Computed values

Ti8N5 (P-4m2), neutral interstitial carbon (C_i), supercell of 26 atoms, under titanium-rich conditions by LDA (remark: doubtful: it includes the strain energy of another functional's geometry) → E_f -2.07 eV
Hf6FeGa2 (P-62m), neutral Ga-on-Hf antisite (13-fold site), 27-atom cell, from the pure elements by r2SCAN (remark: doubtful: it includes the strain energy of another functional's geometry) → E_f 0.61 eV
Zr2CN (P4/mmm), neutral zirconium monovacancy (V_Zr) (next to 6 N), 48-atom supercell, elemental reference states by r2SCAN (remark: doubtful: it includes the strain energy of another functional's geometry) → E_f 3.10 eV
rhombohedral ZnIn2S4 (R3m), neutral zinc monovacancy (V_Zn), 28-atom supercell, elemental reference states by SevenNet-l3i5+D3(BJ) (machine-learned potential) → E_f 4.02 eV
famatinite Cu3SbS4, neutral copper monovacancy (V_Cu) (site 1 of 2), 32-atom supercell, elemental reference states by rev-vdW-DF2 (remark: doubtful: it includes the strain energy of another functional's geometry) → E_f 0.59 eV
GeSi2C2Sn (P3m1), neutral tin monovacancy (V_Sn), 24-atom supercell, elemental reference states by PBE+D3(BJ) (remark: doubtful: it includes the strain energy of another functional's geometry) → E_f 3.40 eV
Y2GeI2 (R-3m), neutral germanium monovacancy (V_Ge), 35-atom supercell, elemental reference states by PET-OMAD-S+D3(BJ) (machine-learned potential) → E_f 2.83 eV
ScZnInO4 (R3m), neutral zinc monovacancy (V_Zn), 28-atom supercell, elemental reference states by r2SCAN → E_f 6.12 eV